Calculated properties

anatase titanium(IV) oxide, point defect Cl_{O} / HSE06 hybrid DFT / distance from the Cl atom to its nearest neighbour, Ti (charge +1) 2.32 Å / displacement of the Cl atom from the lattice site (charge +1) 0.68 Å